Calculated properties

crystal  case  method  result
TS1 for Ga-N cleavage of Ga(OH)F(H2O)-NHGa(OH)2(H2O) (GaN cluster model) by aqueous F⁻  3 further explicit waters, etchant at 1 mol/L, a path on which the metal first binds the new group; at this point: Ga-F forms  ωB97M-V/SMD//B3LYP-D4  Wiberg bond order between the central Ga and the leaving N 0.52; partial charge on the central Ga from IAO population analysis 1.35 e; IAO partial charge of the leaving nitrogen atom -0.94 e; Wiberg bond order (WBO) of the forming gallium–fluorine bond 0.13
the second transition state in the aqueous cleavage of the Ga-N bond of GaF2(H2O)-NHGa(OH)2(H2O) (a cluster model of GaN) by HF with H3O⁺  3 further explicit waters, etchant at 1 mol/L, its parts already together, a path on which the metal first binds the new group; at this point: Ga-N breaks and H transfer  ωB97M-V/SMD//B3LYP-D4  Wiberg bond order between the central Ga and the leaving N 0.12; partial charge on the central Ga from IAO population analysis 1.43 e; IAO partial charge of the leaving nitrogen atom -0.98 e